DFT results

Compound & Space group & Functional & Remark & Formation energy from the elements [eV/atom] \\
\hline
BaHfPb2O6 & P4mm & hybrid DFT (HSE06) & - & -2.17 \\
V$_3$Al & Cmcm & SOGGA & - & -0.14 \\
IrGe2 & C2/m & DFT (r2SCAN) & - & -0.24 \\
Ti4AuZn3 & P4/mmm & DFT (r2SCAN) & - & -0.26 \\
Au5Cd4 & I4/mmm & DFT (PBEsol) & - & -0.12 \\
ZrVSnSe$_6$ & P3m1 & MACE-MPA-0 (machine-learned potential) & doubtful: it includes the strain energy of another functional's geometry & -0.73 \\
Mg$_3$Ga$_2$O$_6$ & R3m & DFT (r2SCAN) & - & -2.52 \\
Mn$_3$Fe$_6$Co$_2$Ni$_4$ & P$\bar{1}$ & DFT (r2SCAN) & doubtful & 0.07 \\